Simulation summary

ordered Hg0.5Zn0.5O [C222, #21]
functional: PET-MAD-S 1.6 (machine-learned potential)
V/N: 14 Å³ per atom

Zn2SSe [I-42d]
functional: r²SCAN
remark: without LO-TO splitting
ω_max(Γ): 312 cm⁻¹